bare Si(111), with adatoms and rest atoms (2×2), C atom (bonded to 3 H and Si; C-Si 1.85 Å; one of 2 alike) of intact adsorbed SiMe3(NMe2), coverage 0.65 per nm² by r2SCAN+rVV10 (remark: the real surface's full reconstruction is left out) → d_C-H 1.09 Å, Δz above the uppermost heavy atom of the adsorbate-free surface 2.4 Å
diamond (carbon), Ge–O complex (Ge_C–O_C), charge -1, spin 1/2, about C1 symmetry, nucleus: C with 4 C at 1.53 to 1.55 Å, 2.32 Å from the atom with the most spin by hybrid DFT (HSE06) → smallest-magnitude principal value of the ¹³C hyperfine tensor 21.1 MHz, ¹³C hyperfine tensor eigenvalue with the second-largest absolute value 21.9 MHz, ¹³C hyperfine principal value Azz (largest in magnitude) 28.0 MHz, core polarisation term of the ¹³C isotropic HFCC -1.37 MHz
a-InZnO (In:Zn = 5:1), In atom (neighbours O at 2.10, 2.17, 2.20 and 2.23 Å; H at 1.75 Å; nearest metal In at 3.02 Å; 1.75 Å from the defect) at an O vacancy holding one H (charge -1; as H on metal; the missing O was bonded to 4 In; nearest metals In at 1.9 Å, In at 2.0 Å, In at 2.3 Å, In at 2.9 Å and Zn at 3.7 Å) by HSE06 on r2SCAN geometries (remark: such values missed their lab check, which had only other elements; a learned potential made the glass; it may ionize in a larger cell; metals trap two of the electrons, and in HSE06 such forms are almost never as stable as charge +1) → ¹¹⁵In quadrupole coupling C_Q (eQV_zz/h) -425 MHz, EFG asymmetry parameter η 0.31
Al(CH3)2Cl adsorbed on Al/Co-terminated CoAl(110) precovered with 6.6 CH3 per nm², 0.91 nm² cell by rev-vdW-DF2 (remark: this method missed its lab check on clean surfaces; the layer rearranges into a higher form than its reference, and a lower one may exist; an adsorbed state may be short-lived; it may split as it lands) → shift in adsorption energy vs. the clean surface (positive if weaker) 0.99 eV
pristine surface of amorphous HfO₂, reacted EtSH (split into C2H5S (on Hf) and H (on O)), coverage 0.84 × 10¹⁴ cm⁻² by r2SCAN on r2SCAN+rVV10 geometries (remark: one small patch, and a learned potential made the glass; other products may be lower) → vacuum-level shift upon adsorption (vs. the adsorbate-free surface) -0.10 eV
BH3 adsorbed on Ir(111) precovered with 21.3 B per nm², 1.03 nm² cell by rev-vdW-DF2 (remark: this method missed its lab check on clean surfaces; the surface itself rearranges; the layer rearranges into a higher form than its reference, and a lower one may exist; the search may have missed a lower arrangement of the layer) → shift in adsorption energy vs. the clean surface (positive if weaker) 0.44 eV
tungsten carbide [P6̄m2, no. 187], chromium impurity atoms dissolved, chemical-potential range limited by precipitation of the pure elements or by vacancies forming spontaneously, without other compounds as competing phases by PBEsol on r2SCAN geometries (remark: not checked against measurements) → activation energy for interstitial diffusion at equilibrium under W-rich conditions, referenced to the most stable site 9.42 eV, activation energy for interstitial diffusion at equilibrium under C-rich conditions, referenced to the most stable site 9.92 eV
a-GaZnO (Ga:Zn = 1:2), O atom (neighbours Ga at 1.87 Å (which has 4 O), Ga at 1.95 Å (4 O), Zn at 2.07 Å (4 O), Zn at 2.16 Å (4 O); 2.89 Å from the defect) at an O vacancy (charge +2; the missing O was bonded to 3 Zn; nearest metals Zn at 2.1 Å, Zn at 2.7 Å, Zn at 2.7 Å, Ga at 3.2 Å and Zn at 3.3 Å) by r2SCAN ΔSCF (remark: not checked against measurements; a learned potential made the glass; includes a lasting rearrangement of the glass; without the cell's charged background, about 0.2 eV higher per unit of positive charge) → EB(O 1s) − ⟨EB(O 1s, defect-free film)⟩ 0.68 eV
Sr and Ti co-doped wurtzite AlN (8.33% and 8.33% of cation sites, respectively), zero pressure, single Al₄₀Sr₄Ti₄N₄₈ SQS realization, uniform (no nucleation or domain walls) switching through the layered hexagonal structure by r2SCAN+rVV10 (remark: this method missed its lab check; real films switch at far lower fields) → Ec,int from the path's maximum slope, forward direction 29.5 MV/cm, backward-switching intrinsic Ec, from the steepest gradient of the energy–polarization path 28.6 MV/cm
a-InGaO (In:Ga = 1:2), Ga atom (bonded to 4 O and 1 H; to 5 O without the defect; 1.75 Å from the defect) at an O vacancy holding one H (charge -1; as H on metal; the missing O was bonded to 1 In and 3 Ga; nearest metals Ga at 1.7 Å, Ga at 1.9 Å, Ga at 2.2 Å, In at 2.5 Å and Ga at 3.4 Å) by DFT (r2SCAN) (remark: such values missed their lab check; a learned potential made the glass; it may ionize in a larger cell; metals trap two of the electrons, and in HSE06 such forms are almost never as stable as charge +1) → gallium-71 quadrupolar coupling C_Q -8.9 MHz, EFG asymmetry parameter η 0.66
BiSbTe₃ [P2/m, no. 10], vanadium incorporated on the Sb sublattice, ordered phase of the alloy by hybrid DFT (HSE06) (remark: a further charge may be stable; this method missed its lab check) → most positive thermodynamically stable charge state 0.00 e, lower end of the stable charge-state range -1 e
loss of one H atom from adsorbed (CH₃)₃CNH₂ to the Mo(110) surface, leaving (CH₃)₃CNH* and H*, at a PF₃ precoverage of 3.6 per nm², supercell area of 1.12 nm² by harmonic transition-state theory on optB88-vdW//rev-vdW-DF2 (remark: the same calculation in rev-vdW-DF2 missed its lab check on clean surfaces' barriers; may be too fast, as any rise to the separated fragments isn't counted) → decadic logarithm of the forward rate coefficient in s⁻¹ at 200 °C 4.4, decadic logarithm of the forward rate coefficient in s⁻¹ at 300 °C 5.9, decadic logarithm of the forward rate coefficient in s⁻¹ at 400 °C 6.9
C_i near the interface of nitrided SiO₂ with polar-face 4H-SiC, 1.8 Å into the amorphous SiO2 from interface 1, the Si face, (0001), of 4H-SiC against nitrided SiO2, bonded to 1 C + 1 H at charge +2, bonded to 1 C + 2 Si at charge -2 by hybrid DFT (HSE06) (remark: one site in one model; one charge is only metastable; not converged with the cell's size; this method missed its lab check) → (-1/-2) charge transition level above the VBM of 4H-SiC 3.34 eV, ε(-1/-2) relative to the conduction band minimum of 4H-SiC, measured downward -0.20 eV, (-1/-2) charge transition level above the a-SiO₂ VBM 5.88 eV, trap depth below the conduction band of amorphous SiO₂, -1/-2 transition 1.59 eV
aqueous conversion of [CuF3(H2O)3] (octahedral, triplet) to [CuF3(H2O)2] (square pyramidal, singlet), atom balance closed with H2O(liq) by r2SCAN-D4/SMD//B3LYP-D4 with no outer waters (remark: not checked against measurements) → ΔG° at 25 °C 26.4 kJ/mol
wurtzite ZnO:Ce with 4.17% cation-site substitution and 4.17% of cation sites vacant for charge compensation, σ = 0, single SQS configuration, Zn₄₄Ce₂O₄₈ by hybrid DFT (HSE06) (remark: the same calculation in r2SCAN+rVV10 missed its lab check) → in-plane optical dielectric constant (perpendicular to c) 3.76, high-frequency relative permittivity ε∞ along c 3.86
Br-for-H exchanged 4H-SiC(0001) (12.2 per nm²) starting from one H on every top Si, reaction H(surface) + 1/2 Br2(g) → Br(surface) + 1/2 H2(g), 0.98 nm² supercell by rev-vdW-DF2//r2SCAN+rVV10 (remark: r2SCAN+rVV10 missed its lab check on metals; a rebuilt layer, which a real surface needn't reach; on the hexagonally stacked one of this polytype's two terraces) → integral reaction energy at this coverage, averaged from zero coverage -0.31 eV